DFT results

Crystal	Symmetry	System	Theory	Remark	Result
SiO2 on Si(110)	-	Si atom (bonded to 1 O at 1.67 Å and 3 Si at 2.32 to 2.35 Å; 4.1 Å from the defect's centre; 1.0 Å into the Si from the interface) at a Si vacancy (charge 0; 1.0 Å into the Si from the interface) in a stack	r2SCAN ΔSCF on HSE06 geometries	atoms' shifts narrowly missed their lab check; one small model of the interface; atoms move off their sites; the frozen core made Si's shifts 12% too large in test molecules; not converged with the cell's size	Si 2p core-level shift (CLS) referenced to the same atom in the defect-free cell -0.04 eV
diamond cubic Si	Fd-3m	complex of B on a lattice site and S on a lattice site, charge +1, atom: Si with 1 S at 2.33 Å and 3 Si at 2.35 to 2.37 Å, 2.3 Å from the defect	HSE06 ΔSCF on r2SCAN geometries	such values missed their lab check; one k-point can split like atoms by about 0.3 eV; the frozen core may make Si's shifts 10 to 20% too large	Si 2p core-level binding energy shift from the defect-free crystal 1.29 eV
4H-SiC(11-20) with an overlayer of SiO2	-	Si atom (bonded to 1 O at 1.65 Å and 3 C at 1.84 to 1.89 Å; 1.9 Å from the defect's centre; 0.8 Å into the 4H-SiC from the interface) at a C dangling bond (backed by three Si) (charge 0; spin moment 1 μB; 0.9 Å into the 4H-SiC from the interface) in a stack	r2SCAN ΔSCF on HSE06 geometries	atoms' shifts narrowly missed their lab check; one small model of the interface; the mean of any spin-split line; the frozen core made Si's shifts 12% too large in test molecules	shift in the silicon 2p core-electron binding energy from its mean inside the pristine 4H-SiC 0.55 eV